ZrNbBi (I4/mmm) by DFT-r2SCAN → plasma frequency 3.06 eV, rms Fermi velocity 3.95 ×10⁵ m/s, resistivity times mean free path 21.8 ×10⁻¹⁶ Ω m², lowest plasma frequency 2.37 eV, highest plasma frequency 3.36 eV, resistivity times mean free path along best axis 18.3 ×10⁻¹⁶ Ω m²
PdSi2 (Cmce) by DFT-r2SCAN → plasma frequency 4.80 eV, rms Fermi velocity 6.40 ×10⁵ m/s, resistivity times mean free path 15.6 ×10⁻¹⁶ Ω m², lowest plasma frequency 3.67 eV, highest plasma frequency 5.35 eV, resistivity times mean free path along best axis 13.8 ×10⁻¹⁶ Ω m²
V2Mo2C3 (C2/m) by DFT-r2SCAN → plasma frequency 4.22 eV, rms Fermi velocity 3.79 ×10⁵ m/s, resistivity times mean free path 11.4 ×10⁻¹⁶ Ω m², lowest plasma frequency 3.39 eV, highest plasma frequency 5.28 eV, resistivity times mean free path along best axis 7.59 ×10⁻¹⁶ Ω m²
MgNb2Pd9 (P4/mmm) by DFT-r2SCAN → plasma frequency 2.09 eV, rms Fermi velocity 3.47 ×10⁵ m/s, resistivity times mean free path 46.3 ×10⁻¹⁶ Ω m², lowest plasma frequency 1.52 eV, highest plasma frequency 2.33 eV, resistivity times mean free path along best axis 36.5 ×10⁻¹⁶ Ω m²
Y2Pd4P3 (I-4m2) by DFT-r2SCAN → plasma frequency 2.89 eV, rms Fermi velocity 5.07 ×10⁵ m/s, resistivity times mean free path 33.6 ×10⁻¹⁶ Ω m², lowest plasma frequency 0.88 eV, highest plasma frequency 3.48 eV, resistivity times mean free path along best axis 23.4 ×10⁻¹⁶ Ω m²
Ag3Pd3Te8 (R-3m) by r²SCAN+rVV10 → plasma frequency 2.99 eV, rms Fermi velocity 3.58 ×10⁵ m/s, resistivity times mean free path 21.8 ×10⁻¹⁶ Ω m², lowest plasma frequency 2.98 eV, highest plasma frequency 3.00 eV, resistivity times mean free path along best axis 21.2 ×10⁻¹⁶ Ω m²
Sc2Pt2Si (C2/c) by DFT-r2SCAN → plasma frequency 2.31 eV, rms Fermi velocity 2.87 ×10⁵ m/s, resistivity times mean free path 29.0 ×10⁻¹⁶ Ω m², lowest plasma frequency 1.77 eV, highest plasma frequency 2.55 eV, resistivity times mean free path along best axis 23.9 ×10⁻¹⁶ Ω m²
Hg3NbF6 (P-31m) by r²SCAN+rVV10 → plasma frequency 5.82 eV, rms Fermi velocity 16.6 ×10⁵ m/s, resistivity times mean free path 24.0 ×10⁻¹⁶ Ω m², lowest plasma frequency 0.12 eV, highest plasma frequency 7.13 eV, resistivity times mean free path along best axis 16.0 ×10⁻¹⁶ Ω m²
LaNb6Sn6 (Immm) by DFT-r2SCAN → plasma frequency 2.31 eV, rms Fermi velocity 3.77 ×10⁵ m/s, resistivity times mean free path 37.1 ×10⁻¹⁶ Ω m², lowest plasma frequency 2.07 eV, highest plasma frequency 2.43 eV, resistivity times mean free path along best axis 35.1 ×10⁻¹⁶ Ω m²
SrZn3 (Pnma) by DFT-r2SCAN → plasma frequency 3.62 eV, rms Fermi velocity 4.71 ×10⁵ m/s, resistivity times mean free path 19.6 ×10⁻¹⁶ Ω m², lowest plasma frequency 3.34 eV, highest plasma frequency 3.82 eV, resistivity times mean free path along best axis 17.9 ×10⁻¹⁶ Ω m²
Nb4BTe5 (C2/m) by DFT-r2SCAN → plasma frequency 2.18 eV, rms Fermi velocity 3.85 ×10⁵ m/s, resistivity times mean free path 42.5 ×10⁻¹⁶ Ω m², lowest plasma frequency 0.98 eV, highest plasma frequency 3.38 eV, resistivity times mean free path along best axis 19.1 ×10⁻¹⁶ Ω m²
Ti4PdZn (P4/mmm) by DFT-r2SCAN → plasma frequency 3.59 eV, rms Fermi velocity 3.33 ×10⁵ m/s, resistivity times mean free path 13.3 ×10⁻¹⁶ Ω m², lowest plasma frequency 2.78 eV, highest plasma frequency 3.93 eV, resistivity times mean free path along best axis 11.2 ×10⁻¹⁶ Ω m²